Computed values

orthorhombic ZrAl intermetallic (Cmcm), 0.2 at.% excess Al | RPBE + dilute-defect thermodynamics (remark: the same calculation in r2SCAN missed its lab check on diffusion in compounds) | effective Arrhenius activation energy at 300 °C for vacancy-mechanism diffusion along [010] via V_Zr, vacancy formation included: 4.14 eV | apparent activation energy for b-axis diffusion at 300 °C, Al interstitial mechanism, formation plus migration: 3.43 eV | apparent activation energy for b-axis diffusion at 300 °C, Zr interstitial mechanism, formation plus migration: 5.18 eV